Simulation summary

LaCdO (P4/nmm), (101) surface by DFT-r2SCAN → surface energy γ 0.62 J m⁻²
(20$\bar{2}$1) Nb$_2$PdAl$_3$ surface (P6$_3$/mmc) by DFT-r2SCAN → surface energy γ 2.19 J m⁻²
(331) C15 YFe$_2$ surface (Fd$\bar{3}$m) by r2SCAN+rVV10 → surface energy γ 1.75 J m⁻²
β-magnesium pyrovanadate by DFT-HSE06 → calculated band gap 4.32 eV